DFT results

CuBiS₂ (No. 156), at a pressure of 4 GPa; GGA-PBEsol; DOS near EF (about ±0.2 eV): 0.566 states/eV per atom; mean Fermi speed: 4.225 10⁵ m/s
GaSe (No. 194), initial structure: wurtzite; PBE+D3(BJ); DOS near EF (about ±0.2 eV): 0.328 states/eV per atom; mean Fermi speed: 6.074 10⁵ m/s; energy per atom referenced to the P6̄m2 structure: 254.3 meV per atom
tetragonal YC2 (I4/mmm), +1% biaxial strain in the (100) plane; GGA-PBE; DOS near EF (about ±0.2 eV): 0.271 states/eV per atom; mean Fermi speed: 8.969 10⁵ m/s; E_strain: 2.522 meV per atom; direction-averaged in-plane stress σip (positive for tension): 2.944 GPa
SbBPAs (No. 160); r2SCAN+rVV10; DOS near EF (about ±0.2 eV): 0.217 states/eV per atom; mean Fermi speed: 13.54 10⁵ m/s
HfZr₂CN₂ (No. 107), +2.4% biaxial (001) strain at constant perpendicular cell length; PW91; DOS near EF (about ±0.2 eV): 0.287 states/eV per atom; E_strain: 26.58 meV per atom; direction-averaged in-plane stress σip (positive for tension): 13.03 GPa
Nb₂Si₃C₅ (No. 160), uniaxial [0001] strain of -2%; revTPSS; DOS near EF (about ±0.2 eV): 0.315 states/eV per atom
CuPdNiGa (No. 216), at a pressure of 5 GPa; optB88-vdW; DOS near EF (about ±0.2 eV): 0.518 states/eV per atom; mean Fermi speed: 5.806 10⁵ m/s
ZrTi₃Si₂Ge₂ (No. 6), at a pressure of 16 GPa; DFT-LDA; DOS near EF (about ±0.2 eV): 0.355 states/eV per atom
B1 TaC; DFT-LDA; DOS near EF (about ±0.2 eV): 0.326 states/eV per atom; mean Fermi speed: 9.329 10⁵ m/s
α-Sn, uniaxial [001] strain of -0.8%; GGA-PBE; DOS near EF (about ±0.2 eV): 0.086 states/eV per atom; E_strain: 0.250 meV per atom; uniaxial stress (tension positive): -0.280 GPa
NiAs-type AlAs; DFT-LDA; DOS near EF (about ±0.2 eV): 0.214 states/eV per atom; mean Fermi speed: 6.410 10⁵ m/s
Ti₂AlCu (No. 99), using the Ti₂CoCu cell parameters; AM05; DOS near EF (about ±0.2 eV): 0.890 states/eV per atom; mean Fermi speed: 2.698 10⁵ m/s
Ti3Pt3GeSi2 (P-6), on the lattice of Ti3Co3GeSi2; GGA-PBE; DOS near EF (about ±0.2 eV): 0.567 states/eV per atom
Pb₂Ge₅C (No. 156), using the Sn₂Ge₅C cell parameters; GGA-PBEsol; DOS near EF (about ±0.2 eV): 0.290 states/eV per atom
alpha-Zr (P63/mmc); PBE+SOC; DOS near EF (about ±0.2 eV): 1.026 states/eV per atom; mean Fermi speed: 3.230 10⁵ m/s
GaAl (No. 166); PW91; DOS near EF (about ±0.2 eV): 0.400 states/eV per atom; mean Fermi speed: 14.07 10⁵ m/s